formula	space group	functional	remark	relative energy vs. the F4̄3m polymorph [meV per atom]
hexagonal ZrCo₅	P6/mmm	RPA@PBEsol	doubtful: it includes the strain energy of another functional's geometry	44.55
orthorhombic indium sesquitelluride	Imm2	rVV10	-	-33.65
hexagonal TaNiGa	P6̄2m	rSCAN	doubtful: it includes the strain energy of another functional's geometry	28.46